rev-vdW-DF2 run on Hf(CH3)(NH3)Cp2 adsorbed on Hf/N-terminated HfN(100) finished: d(C_ads–Hf_surf), shortest = 2.38 Å, maximum Hf-C bond length within the adsorbate = 2.53 Å, longest carbon-carbon bond length in the adsorbate = 1.54 Å, d(Hf–H) in the adsorbate = 2.16 Å, d(C–H) in the adsorbate = 1.17 Å, d(Hf–N) in the adsorbate = 2.37 Å